a mean-field microkinetic model on RPBE//rev-vdW-DF2 (worse than guessing on published processes) predicts that Rh-on-Rh(111) thermal ALD (pulse order: Rh(Me-amd)(CO)<sub>2</sub>, NH<sub>3</sub>, H<sub>2</sub>) (doses: 10 Pa for 2 s then 100 Pa for 10 s then 100 Pa for 10 s, with 5 s purges, Me-amd: N,N'-dimethylacetamidinate) (remark: this model missed its lab check; the model has no sink for the precursor's carbon, so any that stays limits growth; unlimited, CVD-like growth from an endless supply of gas; not yet steady) has a net GPC (Rh, 100 °C) of 0.91 atoms/nm².
r2SCAN+rVV10 gives the etch step (*Ge)GeF3 + H(g) → *Ge• + GeHF3(g) (H• breaking the last Ge-Ge back bond; once the site has reacted with 2 F2) on Si0.5Ge0.5(100)-(2×1), with one F on each dimer atom (1.22 nm² cell) (remark: not checked against measurements; its electronic state is in doubt; one random arrangement of the alloy) a reaction energy to the adsorbed products, referenced to the separated reactants, excluding desorption of -1.77 eV and an energy to desorb the gaseous product of 0.70 eV.
HSE06 on r2SCAN geometries gives undissociated screw dislocation with interstitial Ag at its core, in silicon (space group No. 227) (Burgers vector 1/2⟨110⟩, line along ⟨110⟩, core structure: glide set, reconstructed with a double period, one defect per 15.4 Å of line) (remark: not checked against measurements) a lowest-formation-energy charge state in the dislocation core, E<sub>F</sub> at midgap of 1 e and an equilibrium charge state q in the bulk for E<sub>F</sub> = E<sub>VBM</sub> + E<sub>g</sub>/2 of 1 e.
rev-vdW-DF2 gives the dissociation of adsorbed ScBr<sub>3</sub> into adsorbed ScBr<sub>2</sub> and Br on Al/Sc-terminated Al<sub>3</sub>Sc(111) with 16.4 preadsorbed Al atoms per nm² (supercell area of 1.16 nm²) (remark: the barrier may be too high, as the path starts above the reactants' lowest state) a d<sub>TS</sub>(Sc-Br), breaking bond of 3.89 Å, a magnitude of the imaginary frequency at the transition state in the rigid-slab approximation of 23 cm^-1, a q<sub>Bader</sub>(ads) at the TS of -0.80 e and a ZPE difference between transition state and initial state of -0.01 eV.
LAK on r2SCAN geometries predicts that an In atom (neighbours O at 2.12, 2.16, 2.24 and 2.42 Å; nearest metal Zn at 3.14 Å; 2.63 Å from the defect) with the most spin in its sphere at an O vacancy holding one H (charge 0; as H on metal; the missing O was bonded to 1 In, 1 Ga and 1 Zn; nearest metals Ga at 1.7 Å, Zn at 2.2 Å, In at 2.6 Å, Zn at 3.1 Å and Zn at 3.5 Å) in InGaZnO<sub>4</sub> (amorphous, low density, 5.53 g/cm³) (remark: not checked against measurements; a learned potential made the glass; the isotropic part lacks core polarization; this form is never the stable one in HSE06) has an A<sub>iso</sub>(¹¹⁵In) of 6772 MHz, a smallest-magnitude principal value of the ¹¹⁵In hyperfine tensor of 6674 MHz, a second-strongest principal hyperfine coupling to the indium-115 nucleus of 6684 MHz and a largest-magnitude principal value of the ¹¹⁵In hyperfine tensor of 6957 MHz.
r2SCAN meta-GGA gives La impurity in ScAl (space group No. 221) (element-rich limits at μ<sub>i</sub> = μ<sub>i</sub>(pure element) or where a vacancy formation energy reaches zero, other compounds neglected) (remark: this method missed its lab check; may not be converged with the cell's size; this route is in doubt) a Q (V_Sc mechanism, equilibrium, Sc-rich, from the most stable site) of 2.85 eV, an activation energy for Al-vacancy-mediated diffusion at equilibrium under Sc-rich conditions, referenced to the most stable site of 3.30 eV, an activation energy for Sc-vacancy-mediated diffusion at equilibrium under Al-rich conditions, referenced to the most stable site of 1.87 eV and a Q (V_Al mechanism, equilibrium, Al-rich, from the most stable site) of 6.26 eV.
r2SCAN meta-GGA gives La on W's site in amorphous W50Si20N30 (mean over sites) (remark: a learned potential made the glass) a Bader effective charge of La, positive for electron loss of 1.43 e, a V<sub>Bader</sub>(La) of 17.8 Å^3, a La magnetic moment of 0 μ_B and a nearest-neighbor distance of La of 2.33 Å.
DD-PBE0 on HSE06 geometries gives Ge on Al's site next to Zr on Al's site in wurtzite AlN (space group P63mc) (charge -1, spin 1/2, about Cs symmetry, nucleus: Al with 4 N at 1.87 to 1.90 Å, 3.01 Å from the atom with the most spin, mean of 2 alike) a ²⁷Al C<sub>Q</sub> of -2.80 MHz and a net spin within the atom's Voronoi cell of 0.028 electrons.
r2SCAN on r2SCAN+rVV10 geometries gives a freestanding ZrO<sub>2</sub> membrane with (001) faces and 6 cation layers, derived from the polar oIII polymorph (Pca2_1) (Ps ∥ c, 1×2, 2 OH⁻ added on the face the polarization points toward and 2 H⁺ on the opposite face, 1 Ta for Zr with 1 N for O per 53 Å² cell, dopants in the first cation layer at the face the polarization points away from) (remark: not checked against measurements) an incorporation energy of Ta from monoclinic TaON, with monoclinic ZrO<sub>2</sub> as by-product of -0.609 eV per Ta.
HSE06-D3//r2SCAN+rVV10 gives ZrCp(NMe2)3 adsorbed on bare bixbyite Y2O3(111) (0.52 intact molecules per nm²) (remark: not checked against measurements) a binding energy to the surface (negative if bound) of -3.23 eV.
r2SCAN meta-GGA gives a Ga atom (bonded to 5 O; to 4 O without the defect; 2.52 Å from the defect) at interstitial H (charge -1; as a hydroxyl; nearest metals Ga at 2.3 Å, Zn at 2.4 Å, Ga at 2.5 Å, Ga at 2.5 Å and Zn at 2.7 Å) in amorphous ternary oxide containing gallium and zinc in a mole ratio of 2 to 1 (remark: not checked against measurements; a learned potential made the glass; metals trap two of the electrons; includes a lasting rearrangement of the glass; without the cell's charged background, about 0.2 eV higher per unit of positive charge; with the core hole its sign may differ) a Ga 1s BE shift (initial state only) vs. mean Ga BE of the defect-free film of -0.20 eV and a defect-induced initial-state shift in the Ga 1s binding energy of the same atom of 0.12 eV.
r2SCAN meta-GGA gives P diffusing along the Σ11 (113)[1-10] STGB of fcc Ir (remark: this method missed its lab check) an E<sub>segr</sub> vs the solute in its ground-state site in bulk Ir (<0 = bound) of -0.98 eV.
r2SCAN meta-GGA gives a Zn atom (bonded to 4 O; 3.94 Å from the defect) at interstitial H (charge -1; as a hydroxyl; nearest metals In at 2.4 Å, In at 2.7 Å, In at 2.8 Å, Ga at 2.9 Å and In at 3.4 Å) in amorphous In-Ga-Zn-O (In:Ga:Zn = 10:1:1) (remark: not checked against measurements; a learned potential made the glass; the structure isn't a minimum in HSE06; it may ionize in a larger cell; metals trap two of the electrons, and in HSE06 such forms are almost never as stable as charge +1; includes a lasting rearrangement of the glass; without the cell's charged background, about 0.2 eV higher per unit of positive charge; with the core hole its sign may differ) a Zn 1s BE shift (initial state only) vs. mean Zn BE of the defect-free film of 0.14 eV and a defect-induced initial-state shift in the Zn 1s binding energy of the same atom of 0.21 eV.
ωB97X-D3(BJ) gives the precursor complex in the gas-phase ligand metathesis of NbBr<sub>5</sub> with SiH(CH<sub>3</sub>)<sub>3</sub> giving NbHBr<sub>4</sub> and SiBr(CH<sub>3</sub>)<sub>3</sub> (spin singlet) a niobium–bromine distance for the bond that the reaction cleaves of 2.47 Å, a niobium-bromine bond order from Mayer analysis for the bond that the reaction breaks of 1.14, a silicon–hydrogen distance for the bond that the reaction cleaves of 1.51 Å, a silicon-hydrogen bond order from Mayer analysis for the bond that the reaction breaks of 0.59, a r(Nb–H) for the bond made in the reaction of 1.97 Å and a Mayer bond order of the Nb–H bond formed in the reaction of 0.25.
HSE06 hybrid DFT gives niobium replacing tin next to zinc replacing tin in rutile tin dioxide (ground-state structure at each charge state q) (remark: the supercell may bias an open shell's anisotropy; not checked against measurements) a Fermi level above E<sub>V</sub> at which the stable charge state changes between 0 and -1, for a hydrostatic volume change of -1.5% of 0.880 eV, a Fermi level above E<sub>V</sub> at which the stable charge state changes between 0 and -1, for a hydrostatic volume change of +1.5% of 0.897 eV, a defect level E(0/-1) − E<sub>v</sub>, (001) biaxial strain of -2% of 0.864 eV, a defect level E(0/-1) − E<sub>v</sub>, (001) biaxial strain of +2% of 0.919 eV, a thermodynamic transition level (0/-1) relative to the valence band maximum, uniaxial stress along [100] giving -1% strain, energetically preferred orientation of 0.889 eV and a thermodynamic transition level (0/-1) relative to the valence band maximum, uniaxial stress along [100] giving +1% strain, energetically preferred orientation of 0.894 eV.
G0W0@ωB97X-D3(BJ)//ωB97X-D3(BJ) predicts that gaseous HI (name: hydrogen iodide) has an E<sub>B</sub> of occupied level 1 (numbered from the HOMO, degenerate levels grouped) of 10.5 eV and an E<sub>B</sub> of occupied level 2 (numbered from the HOMO, degenerate levels grouped) of 14.3 eV.
DD-r2SCAN gives nickel replacing gallium in CuAu-I ordered InGaAs<sub>2</sub> (space group No. 115) (alloy with ordered site occupancies, energetically preferred defect structure taken separately for each charge) (remark: not checked against measurements) a ΔV<sub>rel</sub> (q = -1, E<sub>F</sub> = E<sub>V</sub>) of -5.8 Å^3, a charge-state -1 relaxation volume, Fermi level pinned to the conduction band edge of -21.7 Å^3, a slope of defect formation energy vs. (001) biaxial tensile strain, charge state -1, Fermi level at VBM of 29 meV/%, a min ∂E<sub>form</sub>/∂ε for uniaxial stress along tetragonal [100], tension positive, minimum taken over orientations, charge state q = -1, ε<sub>F</sub> = VBM of -8 meV/% and an upper limit over orientations of the formation energy vs. tensile strain slope, [100] uniaxial stress in the tetragonal setting, charge -1, Fermi energy at the valence band edge of 37 meV/%.
PBEsol on HSE06 geometries gives mercury replacing titanium in antiferrodistortive strontium titanate (charge -1, spin 1/2, about C1 symmetry, nucleus: O with 1 Ti at 1.87 Å, 1 Hg at 2.12 Å and 3 Sr at 2.54 to 3.04 Å, 2.12 Å from the atom with the most spin, mean of 2 alike) (remark: this charge is never the stable one; some of the distortion may be the host's own) an isotropic ¹⁷O HFCC of -42.2 MHz, an anisotropic part b of the ¹⁷O hyperfine interaction (A∥ = a<sub>iso</sub> + 2b) of -21.1 MHz, a ¹⁷O quadrupolar coupling constant C<sub>Q</sub> of -4.91 MHz and a net spin within the atom's Voronoi cell of 0.132 electrons.
ωB97M-V//ωB97X-D3(BJ) predicts that loss of neutral SiH3 from Mn(SiH3)(CO)5⁻ to form Mn(CO)5⁻ in the gas phase (remark: not checked against measurements; far from the other functionals; the double hybrid and the other functionals disagree) has a 0 K dissociation energy of 1.05 eV.
HISS gives sodium at a substitutional site in carbon (space group No. 227) (total spin moment of 1 μB in the -2 charge state and 0 μB in the -3 charge state) (remark: an unsure charge correction) a generalised configuration coordinate offset ΔQ between the -2 and -3 charge states of 0.86 amu^½ Å and a ΔR<sub>max</sub> between charge states -2 and -3 of 0.15 Å.
HSE06 hybrid DFT predicts that tantalum replacing hafnium next to a vacant oxygen site in HZO (space group No. 7) (alloy with ordered site occupancies, energetically preferred defect structure taken separately for each charge) (remark: the supercell may bias an open shell's anisotropy; not checked against measurements) has a slope of the defect formation energy versus biaxial strain in the (001) plane (tensile positive) for charge state 0 of 50 meV/% and a strain coefficient of the formation energy for uniaxial stress along [100], tension positive, charge state q = 0 of 20 meV/%.
DD-r2SCAN gives tin replacing hafnium next to tantalum replacing hafnium in m-hafnium oxide (net magnetization 0 μB (q = +1), 1 μB (q = 0), metastable geometry for q = 0) (remark: one charge is never the lowest (negative U)) an E(0/+1) - E<sub>VBM</sub> of 5.02 eV and an E<sub>CBM</sub> - E(0/+1) of 1.56 eV.
r2SCAN meta-GGA gives Mo_Si at the coincidence-site interface between C54 TiSi<sub>2</sub>(001) and 3C-SiC(111) terminated by Si (substituting at Si site lying 3.3 Å from the interface plane, 1 solute per 0.59 nm² of interface area, 3:7 surface unit-cell matching, 10.7° relative rotation, SiC strains 1.6% and 1%, a ≤ b ≤ c axis order) (remark: not checked against measurements; an idealized interface, with no sites tried inside the SiC) an energy of the segregated solute minus that of the solute on a substitutional site in bulk TiSi<sub>2</sub> of -1.11 eV.
harmonic transition-state theory on optB88-vdW//rev-vdW-DF2 predicts that the reaction Ni(CO)4* → Ni(CO)3* + CO* on Al/Ni-terminated NiAl(110) precovered with 10.7 H per nm² (0.94 nm² cell) (remark: the same calculation in rev-vdW-DF2 missed its lab check on clean surfaces' barriers; the layer rearranges into a higher form than its reference, and a lower one may exist; the saddle has no imaginary mode on a rigid slab; may be too fast, as any rise to the separated fragments isn't counted) has a log₁₀ of the forward rate constant k<sub>f</sub> (s⁻¹) at 200 °C of 6.4, a log₁₀ of the forward rate constant k<sub>f</sub> (s⁻¹) at 300 °C of 7.4 and a log₁₀ of the forward rate constant k<sub>f</sub> (s⁻¹) at 400 °C of 8.1.
B2GP-PLYP-D3(BJ)//ωB97X-D3(BJ) gives the gas-phase dissociative electron attachment e⁻ + PdF(acac) → Pd(acac)⁻ + F (acac: acetylacetonato) (remark: not checked against measurements) a reaction threshold energy from thermochemistry at 0 K of 2.50 eV.
all-electron r2SCAN ΔSCF on r2SCAN+rVV10 geometries predicts that a C atom (bonded to 3 H and C) of gaseous butanol (BuOH) (isolated molecule) has a C 1s core-level shift with respect to C bound to 4 H atoms in gaseous CH<sub>4</sub> of -0.42 eV.
r2SCAN with a full core hole gives an O atom (neighbours Zn at 1.97 Å (which has 4 O), In at 2.02 Å (5 O), Zn at 2.04 Å (5 O); 3.74 Å from the defect) at an O vacancy (charge 0; the missing O was bonded to 1 In and 3 Zn; nearest metals Zn at 1.9 Å, In at 2.2 Å, Zn at 2.3 Å, Zn at 2.3 Å and In at 3.3 Å) in amorphous ternary oxide containing indium and zinc in a mole ratio of 2 to 1 (broadening = 1 eV, energy calibrated to expt. ZnO peak) (remark: such values missed their lab check; a learned potential made the glass; includes a lasting rearrangement of the glass) an O K-edge onset energy (σ = 0.25 Mb) of 530.79 eV, an absorption-weighted mean photon energy ⟨E⟩ at the O K edge from 528 to 548 eV of 538.32 eV, an O K-edge XANES peak energy (peak 1 of 3) of 532.6 eV, an O K-edge XAS peak position (peak 2 of 3) of 534.9 eV and an energy of the 3rd of 3 peaks in the O K-edge XAS spectrum of 541.2 eV.
PBEsol ΔSCF on r2SCAN+rVV10 geometries predicts that a C atom (bonded to O and 2 C, and to O of the surface) of intact adsorbed hexafluoroacetylacetone (enol) on hydroxylated (0001) slab of wurtzite ZnO (bridging OH: 5.6 nm⁻²) (at a coverage of 0.92/nm²) (remark: its lab check passed, but had no case like this; the slab has an unscreened polarization field; the slab's own field lowers the top's lines by roughly 0.2 eV against the substrate's; a bond of the surface opens) has an E<sub>B</sub>(C 1s) (adsorbate-free surface E<sub>vac</sub> = 0, calibrated to one experimental line) of 291.45 eV.
detailed balance with unit sticking on rev-vdW-DF2 predicts that Al(CH3CH(CH2)CH3)2(EtCp) adsorbed on Al-terminated Ni2Al3(10-11) (remark: this method missed its lab check on binding energies; an adsorbate's ring lies on the surface, and has nearly left its metal) has a log10 of the desorption rate constant in s⁻¹ at 200 °C of -3.1, a log10 of the desorption rate constant in s⁻¹ at 300 °C of 0.9 and a log10 of the desorption rate constant in s⁻¹ at 400 °C of 3.7.
PBEsol ΔSCF on HSE06 geometries gives a C atom (bonded to 1 C at 1.58 Å and 3 Si at 1.89 to 1.96 Å; 1.7 Å from the defect's centre; 3.7 Å into the 4H-SiC from the interface) at a Si vacancy (charge -1; spin moment 1 μB; 2.2 Å into the 4H-SiC from the interface) in a stack of heterostructure of SiO<sub>2</sub> on 4H-SiC with (11-20) substrate orientation (remark: atoms' shifts narrowly missed their lab check; one small model of the interface; includes a wider rearrangement of the stack; atoms move off their sites) an initial-state contribution to the C 1s core-level shift relative to the mean line position inside defect-free 4H-SiC of 0.47 eV and a core-hole relaxation contribution to the C 1s chemical shift vs. the defect-free 4H-SiC interior average of -0.02 eV.
r2SCAN+rVV10 gives the band of the bend of OH bonded to Si (mixed with the motion of the slab's own bonds; the 3rd highest in wavenumber of 3 such; 2 modes per cell) at the reacting site after the step O-H* + O-MoOCl3* → (O)2MoOCl2* + HCl (earlier: MoOCl4 binds at O-H and loses Cl as HCl) on amorphous SiO<sub>2</sub> with 4.1 OH/nm² (1.5 nm² surface cell) (remark: such values missed their lab check in r2SCAN+rVV10; one small patch, and a learned potential made the glass; the product may have lower forms) a harmonic band position averaged over modes with intensities as weights of 858 cm^-1.
BEEF-vdW on rescaled rev-vdW-DF2 geometries predicts that hydrogen in-diffusion at Pt(111) (H overlayer of areal density 10.6 nm⁻² (5 atoms per cell), most weakly held atom penetrating from its optimal site on the surface to its optimal site no more than 2.15 Å beneath it, remainder left adsorbed) (remark: not checked against measurements) has an overall classical barrier height (ZPE excluded) of 0.82 eV.